Calculated properties

We ran rev-vdW-DF2 on In3GaSe3S (space group Cm) and found that its volume per atom is 27.8 Å³/atom. When a (001)-oriented surface of La4Zn2O (space group I4/mmm) (21.8 Å film) is calculated with DFT-HSE06, the E_vac − E_F is 2.07 eV. We ran DFT-HSE06 on a (110)-oriented surface of magnesium acetylide (space group P42/mnm) (13.9 Å film) and found that its IP is 7.25 eV. When a (010)-oriented surface of Fe2CoNi3 (space group Cmmm) (20.9 Å film) is calculated with DFT-HSE06, the calculated band gap E_g is 0.00 eV.